compound  symmetry  system  functional  result
CoNi3Ag2  P2/m  on the lattice of CoNi3Cu2  DFT (PBEsol)  density of states within about 0.2 eV of the Fermi energy 1.004 states/eV per atom; spin polarisation of the electronic states near the Fermi level -65.35 %; largest local magnetic moment (spin contribution) 1.571 μ_B
CoCuTi2  Imm2  -  DFT (PBEsol)  bulk modulus 159 GPa
LaAlSn  P-6m2  -  HISS  density of states within about 0.2 eV of the Fermi energy 0.136 states/eV per atom
YLuH4  P4/nmm  2 + 2 superlattice  r2SCAN meta-GGA  room-temperature resistivity 15.4 μΩ-cm